Simulation summary

* clean Ru(0001) compared with amorphous HfO2 with an OH density of 6.7 nm⁻², initial uptake of HfI4 after the inhibitor (dimethylamino)trimethylsilane (100 Pa; a layer with a one-molecule gap in each cell wherever it stays), P_prec = 10 Pa: transition-state theory on optB88-vdW//r²SCAN+rVV10 (no better than guessing on published processes) (remark: r2SCAN+rVV10 missed its lab check on sticking probabilities; first steps on ideal surfaces, not a film's selectivity; one patch of a glass that a learned potential made; this approach missed its lab check on selectivity; uptake on HfO2 is rough; uptake on Ru(0001) may be too high) log10 of the uptake rate on Ru(0001) over that on HfO2 (150 °C) 0.1, log10 of the uptake rate on Ru(0001) over that on HfO2 (250 °C) 0.8